DFT results

formula & space group & case & method & remark & result \\
\hline
ordered YOBr$_{0.5}$I$_{0.5}$ & P4mm, tetragonal & two-dimensional (2D) nanosheet, 2 monolayers & r²SCAN+D3(BJ) & - & electron affinity 2.6 eV \\
In$_2$TaTi$_5$ & I4/mmm, tetragonal & - & PET-OMAD-S (machine-learned potential) & - & highest zone-centre vibration of the computed cell 231.1 cm⁻¹; energy of mixing from Ti3In and Ta3In in the P4/mmm structure -46.31 meV/atom \\
BiCuO$_2$ & Immm, orthorhombic & hydrogen substituting for oxygen, substituted fraction x = 1/16 & r2SCAN & - & theoretical widest gap near the Fermi level 0.809 eV; theoretical gap between filled and empty levels 0.000 eV \\
Ag$_2$NbPd$_5$ & I4/mmm, tetragonal & platinum substituting for palladium (next to 4 Ag, 2 Nb and 6 Pd), substituted fraction x = 1/20 & r²SCAN+D3(BJ)-ATM & - & density of states within about 0.4 eV of the Fermi level 0.440 states/eV per atom \\
A15 PdV$_3$ & - & ruthenium substituting for palladium, substituted fraction x = 1/8 & WC & doubtful: it includes the strain energy of another functional's geometry & substitution energy -0.6 eV \\
LiTlZnSe2 & P3m1 & - & vdW-DF3-opt1 & - & theoretical widest gap near the Fermi level 0.564 eV; theoretical gap between filled and empty levels 0.564 eV \\
ordered Ga$_{0.75}$Al$_{0.25}$P$_{0.75}$Sb$_{0.25}$ (11$\bar{2}$0) & R3m, rhombohedral & 6.0-Å-thick slab & PBEsol+D3(BJ) & - & ionization potential 5.1 eV \\
BSSe$_2$Y$_4$ & Cmmm, orthorhombic & - & r²SCAN+SOC & - & density of states within about 0.4 eV of the Fermi level 0.270 states/eV per atom; energy of mixing from Y4BSe3 and Y4BS3 in the Cmmm structure 44.72 meV/atom \\
ordered Zr$_{0.5}$Ti$_{0.5}$O$_2$ & Pmma, orthorhombic & - & rigid-ion Morse (force field) & - & volume 12 Å³/atom \\
Co3B2O6 & Pnnm & - & PBEsol & not the ground state & largest spin moment on one atom 2.580 μB \\
AgNbRb$_2$S$_4$ (100) & Fddd, orthorhombic & 5.8-Å-thick slab & PBEsol & - & ionization potential 4.0 eV \\
V-phase AlSc$_2$Si$_2$ & - & thallium substituting for aluminum, substituted fraction x = 1/6 & r2SCAN & - & density of states within about 0.4 eV of the Fermi level 0.360 states/eV per atom \\
ScAu & - & (110) film, about 14 Å thick, with Ti for the outermost Sc & HSE06 & - & magnetic moment 0.4 μB/atom \\
BeTlCl3 & C2/m & - & r²SCAN+rVV10 & - & electron effective mass 0.52 m_e \\
CuScY (100) & P4/nmm, tetragonal & 11.1-Å-thick slab & LDA & - & density of states within about 0.2 eV of the Fermi level 1.363 states/eV per atom \\
AgIn$_2$Sr & Cmcm, orthorhombic & neutral silver on the indium site, 32-atom host supercell, chemical potentials taken from the elemental phases & HSE06 & doubtful: it includes the strain energy of another functional's geometry & formation energy 0.5 eV \\